Simulation summary

formula  functional  remark  result
WS2 on GeSe  r2SCAN+rVV10  -  binding energy 19.3 meV/Å²; spacing 3.32 Å; interface dipole 0.00593 eV
Mo0.5W0.5Se2 on PbBi2Te4  r2SCAN+rVV10  -  binding energy 15.2 meV/Å²; spacing 3.59 Å; interface dipole -0.00681 eV
PbI2 on GeSe  r2SCAN+rVV10  -  binding energy 12.8 meV/Å²; spacing 3.46 Å; interface dipole -0.0914 eV
monolayer magnesium iodide stacked on monolayer HfSSe  r2SCAN+rVV10  -  binding energy 11.0 meV/Å²; spacing 3.69 Å; interface dipole -0.105 eV
Mo0.25W0.75Se2 on HfS2  r2SCAN+rVV10  -  binding energy 15.7 meV/Å²; spacing 3.44 Å; interface dipole -0.0716 eV
monolayer platinum dioxide stacked on monolayer WSTe  r2SCAN+rVV10  unreliable, as it has next to no gap  binding energy 21.0 meV/Å²; spacing 3.19 Å
monolayer yttrium oxyiodide stacked on monolayer platinum diselenide  r2SCAN+rVV10  -  binding energy 12.1 meV/Å²; spacing 3.69 Å; interface dipole -0.145 eV
CdCl2 on Bi2Te3  r2SCAN+rVV10  -  binding energy 10.2 meV/Å²; spacing 3.57 Å; interface dipole -0.0680 eV
monolayer MoSTe stacked on monolayer lead iodide  r2SCAN+rVV10  -  binding energy 12.0 meV/Å²; spacing 3.85 Å; interface dipole 0.0122 eV
monolayer hafnium nitride chloride stacked on monolayer antimony telluride  r2SCAN+rVV10  -  binding energy 12.9 meV/Å²; spacing 3.56 Å; interface dipole -0.0766 eV
ZrSe2 on BiI3  r2SCAN+rVV10  -  binding energy 10.8 meV/Å²; spacing 3.59 Å; interface dipole 0.0938 eV
GeI2 on PdS2  r2SCAN+rVV10  -  binding energy 12.3 meV/Å²; spacing 3.45 Å; interface dipole -0.0666 eV
monolayer tungsten disulfide stacked on monolayer MoTeSe  r2SCAN+rVV10  -  binding energy 17.6 meV/Å²; spacing 3.47 Å; interface dipole -0.0134 eV
AlOCl on BiITe  r2SCAN+rVV10  -  binding energy 9.86 meV/Å²; spacing 3.61 Å; interface dipole -0.0926 eV
monolayer cadmium iodide stacked on monolayer hafnium nitride bromide  r2SCAN+rVV10  -  binding energy 11.3 meV/Å²; spacing 3.66 Å; interface dipole 0.0218 eV
monolayer gallium(II) sulfide stacked on monolayer bismuth telluride  r2SCAN+rVV10  -  binding energy 12.7 meV/Å²; spacing 3.56 Å; interface dipole -0.0479 eV